Calculated properties

PBEsol gives SnCd$_{5}$O$_{6}$ in P31m a D(E) averaged from about 0.4 eV below to about 0.4 eV above E$_{F}$ of 0.110 states/eV per atom.
PBEsol gives ZrN in Fm-3m (at 9 GPa) (remark: without LO-TO splitting) a highest phonon wavenumber at q = 0 (without LO–TO splitting) of 531 cm^-1.
MACE-MPA-0 (machine-learned potential) predicts that Mg$_{2}$SnSiO$_{6}$ in R3 has a ΔE$_{f}$ of -2.51 eV per atom.
PBEsol gives Ti2Ag in I4/mmm (at 1.5 GPa) a length of lattice vector a of 2.878 Å, a unit-cell edge length c of 11.85 Å, a calculated density of 6.892 g cm⁻³, a mean distance to the closest neighbouring atom of 2.797 Å, a shortest Ti nearest-neighbour distance of 2.758 Å and a distance from Ti to its farthest first-shell neighbor of 2.878 Å. In the lab, Ti2Ag (MoSi2 type (C11b), I4/mmm) at ambient pressure shows a = 2.96, c = 11.85 Å (converted to the accepted unit cell).
LDA gives a two-dimensional crystal of VSnSe$_{4}$ a D(E) averaged from about 0.2 eV below to about 0.2 eV above E$_{F}$ of 0.367 states/eV per atom.
PBE predicts that LaMnZn$_{2}$ in P4/mmm has a total magnetic moment per atom of 0.82 μ_B/atom.
SevenNet-0 (machine-learned potential) gives LaKO$_{2}$ in P6$_{3}$/mmc a C$_{44}$ of 11.94 GPa, a VRH Poisson's ratio of 0.360, an isotropic aggregate V$_{P}$ of 5.600 km s⁻¹, a transverse elastic wave velocity in the polycrystal of 2.617 km s⁻¹ and a Debye temperature from elastic wave velocities of 311.8 K.
mBJ predicts that GaAlO$_{3}$ in Cm (biaxially strained by -3% in the (001) plane) has a m$_{e}$* of 0.40 m₀.
PBE gives KScZr$_{2}$O$_{6}$ in Amm2 a direction-averaged hole mass m$_{h}$ (harmonic mean) of 1.869 m₀.
PBE gives ZrTiSn$_{2}$Se$_{8}$ in P2/m a D(E) averaged from about 0.4 eV below to about 0.4 eV above E$_{F}$ of 0.308 states/eV per atom.
PBE gives Sn$_{3}$S$_{2}$Te in P-3m1 a calculated density of 5.532 g cm⁻³, a mean distance to the closest neighbouring atom of 2.980 Å, a length of lattice vector a of 4.270 Å, a unit-cell edge length c of 10.41 Å and a Sn-site bond length averaged over the 6 nearest neighbours of 3.018 Å.
r2SCAN predicts that WTi$_{2}$VO$_{8}$ in Pm (remark: doubtful: it includes the strain energy of another functional's geometry) has a ΔE$_{f}$ of -2.85 eV per atom.